DFT results

At the r2SCAN meta-GGA level, interstitial H in amorphous Ga-Zn oxide (Ga:Zn = 2:1) (charge +1, as a hydroxyl whose O is bonded to Ga at 1.85 Å, Zn at 2.07 Å, with the next O 1.87 Å from H) (remark: a learned potential made the glass; this method's wavenumbers just missed their lab check) shows an O-H stretching mode frequency (harmonic) of 3494 cm⁻¹, a d_O-H of 0.976 Å and a Bader charge on H of 0.61 e.
According to HSE06 on r²SCAN geometries, an O atom (bonded to 1 In and 2 Ga; 3.68 Å from the defect) at an O vacancy (charge +2; the missing O was bonded to 2 Ga and 1 Zn; nearest metals Zn at 2.8 Å, Ga at 3.0 Å, Ga at 3.1 Å, Ga at 3.1 Å and Zn at 3.1 Å) in low-density amorphous InGaZnO4 (5.24 g/cm³) (remark: such values missed their lab check; a learned potential made the glass; includes a lasting rearrangement of the glass) has a ¹⁷O QCC (C_Q) of 4.92 MHz.
At the optB88-vdW//rev-vdW-DF2 level, the reaction Cu(hfac)2* → Cu(hfac)* + hfac* on Cu(111) (hfac: hexafluoroacetylacetonate) (remark: the same calculation in rev-vdW-DF2 missed its lab check; the top lies below the separated reactants or products) shows a reaction barrier measured from the adsorbed reactant of 0.09 eV and a transition-state energy relative to the gas-phase reactant of -1.94 eV.
At the r²SCAN-D4//PBE0-D3(BJ) level, the gas-phase reaction SeH(NiPr2) → Se + HNiPr2 (remark: not checked against measurements) shows an enthalpy of reaction at 298 K of 118.8 kJ mol⁻¹.
According to harmonic transition-state theory on optB88-vdW//rev-vdW-DF2, CH3NH2* dissociation into CH3* and NH2* on the Al/Ni-terminated NiAl(110) surface (remark: the same calculation in rev-vdW-DF2 missed its lab check on barriers) has a base-10 logarithm of the forward reaction rate constant in s⁻¹ at 200 °C of -6.5, a base-10 logarithm of the forward reaction rate constant in s⁻¹ at 300 °C of -2.8, a base-10 logarithm of the forward reaction rate constant in s⁻¹ at 400 °C of -0.2, a log10 kb (s⁻¹ per site, unit coverages) at 300 °C of -0.3 and a base-10 logarithm of the reactive sticking coefficient at 300 °C of -10.3.
At the r²SCAN+rVV10 level, Zr(NMe2)4 adsorbed on W(110), with half a layer of O in threefold hollows (2×1) (non-dissociative adsorption, θ = 0.88 nm⁻²) (remark: partly dissociated, with a bond stretched by over 18%) shows a Bader net charge on the adsorbed molecule or its fragments of 0.28 e and a change in work function on adsorption (ΔΦ) of -1.71 eV.
According to HSE06 on r²SCAN geometries, Si diffusion via vacancies in zirconium nitride in Fm-3m, #225 (on the N sublattice, in a pair with one N vacancy) (remark: not checked against measurements; a hybrid on so coarse a k-mesh is unreliable in a metal; activation energies built on it missed their lab check) has a barrier to long-range 3D migration of 3.38 eV and a highest saddle-point energy for solute jumps, relative to the most stable solute–vacancy pair of 3.38 eV.
At the rev-vdW-DF2 level, CH2CHCHNC* → CH2CHCH* + CN* over Ni-terminated δ-Ni2Si (100) (b < a < c) (remark: not checked against measurements) shows a ΔrE for separately adsorbed species of -0.03 eV.
At the RPBE//rev-vdW-DF2 level, the surface reaction CHC_ads → CH_ads + C_ads on Si-terminated WSi2(112) in the tetragonal phase (remark: a much lower path may exist) shows a reaction barrier measured from the adsorbed reactant of 2.09 eV.
At the r²SCAN with HSE06 band edges level, Cr on Al's site in wurtzite AlN in P63mc (in the growth that favours it most, with chemical potentials relative to the elements of -0.72 eV for Cr and -2.23 eV for Al) (remark: not checked against measurements) shows a formation energy at the VBM for charge state +2 of -1.72 eV, a formation energy at the VBM for charge state +1 of -1.10 eV, a formation energy at the VBM for charge state 0 of 1.78 eV, a formation energy at the VBM for charge state -1 of 5.69 eV, a formation energy at the VBM for charge state -2 of 10.80 eV and a defect formation enthalpy with the Fermi energy at midgap of 1.70 eV.
At the PBE0-D3(BJ)/SMD//B3LYP-D4 level, the aqueous oxidation of the Si-Si bond of Si(SiH3)F2-SiH3 (a cluster model of silicon) by H2O2 with HCl (3 further explicit waters, etchant at 1 mol/L, its parts already together, multistep oxidation) (remark: this method missed its lab check; the change with temperature is unreliable) shows a log10(k_Eyring/s⁻¹) per bond at 80 °C with 1 mol/L pre-associated etchant of 1.0.
At the DFT (PBEsol) level, randomly distributed C vacancies in titanium carbide in Fm-3m, #225 (12.0 defects per 100 lattice sites, i.e. 24% of the C sublattice) shows an RMS atomic displacement from lattice sites of 0.07 Å and a largest principal strain against the perfect crystal at equal volume (in any cell, uncertain by up to 2 points) of 0.2 %.